Computed values

Al4CuPt3Ca2 in No. 115, V(Pt)^{0} defect (4-fold site), 30 atoms/cell
functional: DFT-r2SCAN
density of states within about 0.4 eV of the Fermi level: 0.441 states/eV per atom

HfTeH2 in R3m
functional: DFT-HSE06
calculated widest gap near the Fermi level: 0.815 eV
calculated gap between filled and empty levels: 0.815 eV

PtPd5Fe2 in No. 139
functional: DFT-r2SCAN
magnetic moment: 1.12 μB/atom

PdRh2Mg6 in No. 164
functional: DFT-r2SCAN
lattice constant a: 4.530 Å
lattice constant c: 8.464 Å
density: 5.056 g/cm³
mean distance to the nearest neighbour: 2.658 Å
shortest distance between two atoms: 2.541 Å